Simulation summary

Task: estimate the r²SCAN result for the potassium manganese rhodium sulfide KMnRhS3 [R3m].
Answer: calculated min. direct gap 1.40 eV

Task: estimate the r²SCAN result for Cs3AgCd2Sn2 intermetallic [C2/m] (spin-restricted).
Answer: calculated min. direct gap 0.41 eV

Task: estimate the PBE result for AlB3O6 [C2/c].
Answer: calculated min. direct gap 5.42 eV

Q: What does HSE06 give for Rb2In3 intermetallic [I4/mmm]?
A: The calculated min. direct gap is 0.50 eV.

Q: What does HSE06 give for ordered SnSe0.5S0.5 [P21/m]?
A: The calculated min. direct gap is 1.41 eV.

Q: What does r²SCAN give for Li2Mn3Te2O12 [R-3]?
A: The calculated min. direct gap is 1.35 eV.

Q: What does r²SCAN give for the sodium silver iodide Na2AgI4 [Cm]?
A: The calculated min. direct gap is 1.10 eV.

Q: What does HSE06 give for the barium platinum chloride BaPtCl4 [P42/mmc]?
A: The calculated min. direct gap is 3.08 eV.

Task: estimate the HSEsol result for SnIn3TeBr3 [Pmm2].
Answer: calculated min. direct gap 0.92 eV and crystal density 5.65 g/cm^3

Q: What does HSE06 give for SnBaSe2S [Pnma]?
A: The calculated min. direct gap is 1.39 eV.

Q: What does HSE06 give for the thallium bismuth oxide TlBiO2 [P-4]?
A: The calculated min. direct gap is 2.75 eV.

Task: estimate the r²SCAN result for Fe2SrOS2 [Pmmn].
Answer: calculated min. direct gap 0.62 eV

Q: What does HSE06 give for ZnCdSiTe4 [I-4]?
A: The calculated min. direct gap is 1.93 eV.

Task: estimate the r²SCAN+rVV10 result for Tl2BaSnTe4 [I-42m].
Answer: calculated min. direct gap 0.76 eV

Q: What does HSE06 give for CaCdC2O6 [P-6]?
A: The calculated min. direct gap is 5.46 eV, the crystal density is 3.68 g/cm^3 and the energy above the convex hull of competing phases is 48 meV per atom.

Task: estimate the r²SCAN result for the potassium manganese fluoride KMnF4 [R-3].
Answer: calculated min. direct gap 1.66 eV